Sc2Pt2GeTe (space group I-42d), (102) surface by DFT-r2SCAN (remark: may be polar) → γ_surf 1.3 J m⁻²
TbFe4As3(100) surface (space group C2/m) by DFT-r2SCAN → γ_surf 0.6 J m⁻²
magnesium nitride(10-1) surface (space group C2/m) by DFT-r2SCAN → γ_surf 1.3 J m⁻²
Pt2TiO6(031) surface (space group Pmn2_1) by r²SCAN+U (remark: may be polar) → γ_surf 1.4 J m⁻²
Pr4W8Si8C3 (space group P4/mmm), (103) surface by DFT-r2SCAN → γ_surf 1.8 J m⁻²
Ag2InGaTe2Se2 (space group P1), (10-1) surface by DFT-r2SCAN → γ_surf 0.3 J m⁻²
Nd(OH)2F (space group P21/m), (20-1) surface by r²SCAN+rVV10 → γ_surf 0.7 J m⁻²
GeB2As4O11(301) surface (space group C2) by DFT-r2SCAN (remark: perhaps lowered by a distortion) → γ_surf 0.4 J m⁻²
Pb2HfTiO6(10-10) surface (space group R3m) by DFT-r2SCAN → γ_surf 1.1 J m⁻²
Pb2Se5 (space group C2), (401) surface by r²SCAN+rVV10 → γ_surf 0.4 J m⁻²
Ca2TaNbN4(10-1) surface (space group P2/m) by DFT-r2SCAN → γ_surf 1.0 J m⁻²
magnesium cyanamide(01-12) surface (space group R-3m) by DFT-r2SCAN → γ_surf 0.6 J m⁻²
PdF2-type nickel fluoride(211) surface (space group Pa-3) by DFT-r2SCAN → γ_surf 0.9 J m⁻²
GaGeP(01-14) surface (space group P3m1) by DFT-r2SCAN (remark: may be polar) → γ_surf 1.0 J m⁻²
InSb3Te6 (space group P21/m), (102) surface by r²SCAN+rVV10 (remark: may be polar) → γ_surf 0.3 J m⁻²
CuBTe2 (space group I-42d), (101) surface by DFT-r2SCAN → γ_surf 0.5 J m⁻²
Sm4Ti3O12(0001) surface (space group R-3) by DFT-r2SCAN → γ_surf 1.1 J m⁻²
YMnCo4(111) surface (space group F-43m) by DFT-r2SCAN → γ_surf 1.9 J m⁻²
PdZnAs (space group F-43m), (110) surface by DFT-r2SCAN → γ_surf 0.8 J m⁻²
Li3AgNb4O12 (space group Im-3), (100) surface by DFT-r2SCAN → γ_surf 1.6 J m⁻²
thallium arsenic selenide(110) surface (space group P2_13) by r²SCAN+rVV10 → γ_surf 0.3 J m⁻²
K2ZnV2O7(110) surface (space group C2/c) by r²SCAN+U → γ_surf 0.4 J m⁻²
orthoferrite SmFeO3(121) surface by r²SCAN+U → γ_surf 1.3 J m⁻²
zinc-blende manganese selenide(110) surface (space group F-43m) by r²SCAN+rVV10 → γ_surf 0.6 J m⁻²
CsCl-type nickel monoaluminide(211) surface, without spin polarization by DFT-r2SCAN → γ_surf 2.1 J m⁻²
CuGaSi2As4(010) surface (space group Pc) by DFT-r2SCAN → γ_surf 0.7 J m⁻²
MgZnSiO4(201) surface (space group Pnma) by DFT-r2SCAN → γ_surf 1.3 J m⁻²
LiBe2BO4(100) surface (space group Pmn2_1) by DFT-r2SCAN → γ_surf 1.2 J m⁻²
Sc4ZrP5(10-17) surface (space group P6_3/mmc) by DFT-PBEsol → γ_surf 1.5 J m⁻²
ScMgAl2(100) surface (space group P4/mmm) by DFT-r2SCAN → γ_surf 1.3 J m⁻²
weberite-type La3TaO7(110) surface by DFT-r2SCAN → γ_surf 1.0 J m⁻²
Ta2H3(111) surface (space group Fdd2) by DFT-r2SCAN → γ_surf 0.9 J m⁻²